(110) cubic AlIrRuZr surface (F-43m, cubic), 4.4 Å thick film / PBEsol+DMFT / largest paramagnetic-state d-shell local moment at long times: 0.134 Bohr magnetons / largest equal-time local magnetic moment of any d shell: 1.479 Bohr magnetons / quasiparticle mass enhancement: 1.105
CdI2-type SiS2 (P-3m1), sheet, 3 layers / HISS / calculated E_g (direct): 3.360 eV / direction-averaged hole mass m_h (harmonic mean): 0.312 m_e
Ti3MoC3 (Cmcm), (001) surface, 4.3 Å film / HSE12s / ionization energy: 3.98 eV
orthorhombic Sn3PbTe2Se2 (Cmmm, orthorhombic) / WC / volume: 30.0 Å^3/atom
(100) monoclinic Sn2CaK2S4 surface (C2/m, monoclinic), 13.0 Å thick film / HSE06 / mean distance to the closest neighbouring atom: 2.703 angstrom / film thickness measured between the outermost atomic centers: 12.25 angstrom / min. internuclear distance: 2.484 angstrom
hexagonal AlYCO (P63mc, hexagonal) / PBEsol / CBM effective mass: 0.47 m_e
(11-20) rhombohedral RhKTe2 surface (R3m, rhombohedral), 6.1 Å thick film / HSE06 / calculated energy gap: 0.41 eV
monoclinic Cu3Ba4 (C2/m, monoclinic) / HISS / volume: 40.5 Å^3/atom